crystal, system, method, remark, pre-reactive complex energy relative to the separated reactants (free molecule and empty glass) [eV]
amorphous hydrogenated silicon carbonitride (a-SiCN:H) containing 39 at.% hydrogen (Si36N22C28H54 model), "reaction Si-H + HF → Si-F + H2 of one molecule with one Si-H bond, for one reaction site picked to give a low-energy transition state, where H bonded to 1 Si is displaced from Si bonded to 1 H, 2 N and 1 C, breaking a 1.49 Å bond", r²SCAN on r²SCAN+rVV10 geometries, not checked against measurements; the glass is a bond-switching model, -0.29
porous organosilica glass (SiCOH) with Me/Si = 2/3 (simulation cell: Si27C18O45H54), "reaction Si-O + HF → Si-F + H-O of one molecule with one Si-O bond, at one 1.63 Å bond selected for a low product energy, attacked Si coordinated by 3 O and 1 C, leaving O by 2 Si, Si–O–Si angle 138°", rev-vdW-DF2 on r²SCAN+rVV10 geometries, not checked against measurements; the glass is a bond-switching model, -0.34
"hydrogenated amorphous silicon carbide (a-SiC:H, 42 at.% H, Si40C44H60 cell)", "reaction Si-H + H2 → Si-H + H2 of one molecule with one Si-H bond, one site selected for low TS energy, d(Si–H) = 1.49 Å, attacked Si with 1 H and 3 C neighbors, leaving H with 1 Si", r²SCAN+rVV10, not checked against measurements; the glass is a bond-switching model, -0.03